Calculated properties

Calculations on AuIn2 (Fm-3m) with PBEsol + Boltzmann transport (remark: the same calculation in r2SCAN missed its lab check) yield an electron mean free path at 295 K, ρλ/ρ_ph of 14.7 nm and a current-weighted average mean free path of electrons at 295 K of 15.9 nm.
With r2SCAN on r2SCAN+rVV10 geometries, we obtain for Al substituting for Hf paired with an O vacancy at the 180° domain wall on (100) in polar orthorhombic (Pca2₁) Hf0.5Zr0.5O2 (charge state +1, 3-fold O site, defect positions (0, 0, 0) and (0.25, -0.25, 0.25) in the cell of the nonpolar parent phase, alternating cation layers along c, tetragonal pattern and polar-layer registry preserved, 1 defect/51 Å² of wall, O atoms stay in their cation tetrahedra as the wall advances) (remark: not checked against measurements; depends on the cell's width) an E_b of the pristine domain wall (same wall area) of 0.292 eV.